In6Se3S2 [C2/m] was studied in PBEsol, where its density of states within about 0.4 eV of the Fermi level equals 0.254 states/eV per atom.